formula  symmetry  case  theory  result
NbLi$_5$O$_4$  #11  -  r2SCAN  magnetic moment per atom 0.00 μB/atom
Al$_3$CuO$_5$  #8  -  r2SCAN  calculated density 4.32 g/cm³; formation energy with respect to competing phases 48 meV/atom; cohesive energy E$_c$ 6.02 eV/atom
GaCoMn  #164  -  r2SCAN  elastic shear modulus 64 GPa; Young's modulus 165 GPa
Ti$_2$MnTe$_4$  #164  -  r2SCAN+rVV10  calculated density 6.18 g/cm³; cohesive energy E$_c$ 4.04 eV/atom; density of states at the Fermi level 0.329 per eV per atom
Mg2NbN3  P-3m1  -  r2SCAN  calculated density 4.69 g/cm³; formation energy with respect to competing phases 219 meV/atom; cohesive energy E$_c$ 5.06 eV/atom; density of states at the Fermi level 0.32 per eV per atom
BiSi$_2$O$_4$  #1  -  r2SCAN+rVV10  magnetic moment per atom 0.00 μB/atom
Zr$_3$O$_2$  #44  -  r2SCAN  atomic volume 15.0 Å³ per atom
LaCmAu$_2$  #57  -  r2SCAN  atomic volume 26.4 Å³ per atom
CaAs2O6  P-31m  -  HSE06  calculated minimum direct band gap 6.09 eV
Ti$_2$Hf(21-30) surface  #191  -  r2SCAN  γ$_{surf}$ 2.22 J/m²
GeSbSe$_4$  #166  -  r2SCAN+rVV10  calculated density 5.22 g/cm³; formation energy with respect to competing phases 144 meV/atom; cohesive energy E$_c$ 3.07 eV/atom; density of states at the Fermi level 0.41 per eV per atom
Sr3IrO5  P4/mbm  -  r2SCAN  atomic volume 14.8 Å³ per atom
IrNi$_{11}$  #164  -  r2SCAN  magnetic moment per atom 0.76 μB/atom
TeI2  I41/amd  -  r2SCAN+rVV10  atomic volume 47.9 Å³ per atom
MnCaO$_3$  #62  start: r²SCAN  DFT (r2SCAN)  starting DFT (r2SCAN) gap for G0W0 1.36 eV
IrRh$_4$Zr  #123  -  r2SCAN  E$_f$ -0.48 eV/atom